According to HSE06 on r²SCAN geometries, an O atom (bonded to 2 In, 1 Ga and 1 Zn at 1.91 to 2.44 Å) in InGaZnO4 in the amorphous phase (defect-free quenched configuration #7) (remark: such values missed their lab check; a learned potential made the glass) has a ¹⁷O NMR quadrupolar coupling parameter C_Q of -3.71 MHz.